Q: What does rev-vdW-DF2 give for the elementary step SiH$_{4}$* → SiH$_{3}$* + H* on RuSi(110) (CsCl structure, Ru/Si termination) precovered with 8.2 Cl nm⁻² (surface cell area 0.97 nm²) (remark: this method missed its lab check on clean surfaces' barriers; the surface itself rearranges; the layer rearranges into a lower form than its reference; the layer has a lower arrangement that the search missed; the layer rearranges into a higher form than its reference, and a lower one may exist; the search may have missed a lower arrangement of the layer)?
A: The reverse activation barrier from the separately adsorbed products is 0.27 eV.

Task: estimate the r²SCAN+rVV10//rev-vdW-DF2 result for MoOCl$_{4}$* → MoOCl$_{3}$* + Cl* on Mo(110) precovered with 8.0 Cl/nm² (surface cell area 1.12 nm²) (remark: the same calculation in rev-vdW-DF2 missed its lab check on clean surfaces' barriers; the layer rearranges into a higher form than its reference, and a lower one may exist; only an estimate, as no saddle converged).
Answer: reverse activation barrier from the separately adsorbed products 0.59 eV

Task: estimate the r²SCAN+rVV10//rev-vdW-DF2 result for SiH$_{2}$Cl$_{2}$* → SiH$_{2}$Cl* + Cl* on W-precovered, Si-terminated tetragonal WSi$_{2}$(112) (18.5 W/nm²) (surface cell area 1.24 nm²) (remark: the same calculation in rev-vdW-DF2 missed its lab check on clean surfaces' barriers; an adsorbed state may be short-lived; the layer is metastable; only an estimate, as no saddle converged; further bonds break past the saddle).
Answer: reverse activation barrier from the separately adsorbed products 1.27 eV

Task: estimate the optB88-vdW//rev-vdW-DF2 result for Al(CH$_{3}$)F(ads) → Al(CH$_{3}$)(ads) + F(ads) over Al(CH$_{3}$)-precovered (6.9 per nm²) Al/Rh-terminated RhAl(110) (surface cell area 1.01 nm²) (remark: the same calculation in rev-vdW-DF2 missed its lab check on clean surfaces' barriers; the surface itself rearranges; the layer rearranges into a higher form than its reference, and a lower one may exist; the saddle has no imaginary mode on a rigid slab).
Answer: reverse activation barrier from the separately adsorbed products 1.20 eV

Task: estimate the RPBE//rev-vdW-DF2 result for the reaction N2O* → N2* + O* on Ru(0001) precovered with 9.8 CO per nm² (1.02 nm² cell).
Answer: reverse activation barrier from the separately adsorbed products 3.27 eV, energy of the transition state relative to the gas-phase reactant 1.10 eV and energy of the transition state less that on the clean surface, both relative to the gas 1.22 eV

Task: estimate the r²SCAN+rVV10//rev-vdW-DF2 result for the reaction SiH3Cl* → SiH3* + Cl* on Si-terminated Mo3Si(110) precovered with 7.4 Br per nm² (1.35 nm² cell) (remark: the same calculation in rev-vdW-DF2 missed its lab check on clean surfaces' barriers; the layer rearranges into a higher form than its reference, and a lower one may exist; an adsorbed state may be short-lived).
Answer: reverse activation barrier from the separately adsorbed products 0.16 eV

Task: estimate the rev-vdW-DF2 result for CoCl$_{2}$(ad) → CoCl(ad) + Cl(ad) on Al/Co-terminated CoAl(110) precovered with C$_{2}$H$_{5}$ at 5.5 × 10¹⁴ cm⁻² (surface cell area 0.91 nm²) (remark: this method missed its lab check on clean surfaces' barriers; the program warned about an electronic state; the layer rearranges into a higher form than its reference, and a lower one may exist; the saddle has no imaginary mode on a rigid slab; the search may have missed a lower arrangement of the layer).
Answer: reverse activation barrier from the separately adsorbed products 1.18 eV

Q: What does RPBE//rev-vdW-DF2 give for the reaction Ti(cyclo[CCHCHCHCH])* → Ti* + cyclo[CCHCHCHCH]* on Al-terminated γ-TiAl(110) precovered with 15.3 Al per nm² (surface cell area 1.37 nm²) (remark: the barrier may be far too high, as the path may not begin at the reactant's lowest pose; only an estimate, as no saddle converged)?
A: The reverse activation barrier from the separately adsorbed products is 0.19 eV and the energy of the transition state less that on the clean surface, both relative to the gas is -0.68 eV.

Task: estimate the RPBE//rev-vdW-DF2 result for the reaction H2O2* → 2 OH* on Rh(111) precovered with 1.3 hfac per nm² (1.57 nm² cell, hfac: hexafluoroacetylacetonate) (remark: the saddle is mainly another motion than the bond's breaking).
Answer: reverse activation barrier from the separately adsorbed products 2.45 eV

Task: estimate the optB88-vdW//rev-vdW-DF2 result for the step Si$_{3}$H$_{8}$* + I* → SiH$_{3}$SiH$_{2}$SiH$_{2}$* + HI* on Si-terminated TaSi$_{2}$(10-12) at a pre-existing I coverage of 6.5 per nm² (surface cell area 1.53 nm²) (remark: the same calculation in rev-vdW-DF2 missed its lab check on clean surfaces' barriers; the surface itself rearranges; an adsorbed state may be short-lived; the barrier may be too high, as the path starts above the reactants' lowest state; the layer rearranges into a higher form than its reference, and a lower one may exist; the search may have missed a lower arrangement of the layer; a lower path, on which other bonds change too, may exist).
Answer: reverse activation barrier from the separately adsorbed products 1.54 eV